La₅Pb₃(0001) (P6₃/mcm) (top layer 2 La, then La₃Pb₃) was studied in r2SCAN, where its work function Φ equals 2.3 eV. GeSi₇(100) (P4̄3m) (top layer GeSi, then 2 Si) was studied in r2SCAN, where its work function Φ equals 5.2 eV. Within r2SCAN, the (001) surface of NbNiAs (Pnma) (ending in Nb over As) is found to have a work function Φ of 4.0 eV. FeCoSn₄(110) (I422) (top layer half a plane of Sn, then Sn and FeCo) was studied in r2SCAN, where its work function Φ equals 4.5 eV. Within r2SCAN, Ca₅InAl₂(101) (I4/mcm) (top layer half a plane of Ca, then Al, Ca and Ca) is found to have a work function Φ of 3.1 eV. LaMnSi₂(010) (Cmcm) (top layer half a plane of La, then Si) was studied in r2SCAN, where its work function Φ equals 2.3 eV. Within r2SCAN+rVV10, AsTeSe₄(201) (C2/m) (top layer half a plane of Se, then As) is found to have a work function Φ of 5.2 eV. The (101) surface of Sc2RuIn (P4/mmm) (ending in half a plane of Ru over Sc) was studied in r2SCAN, where its work function Φ equals 3.6 eV.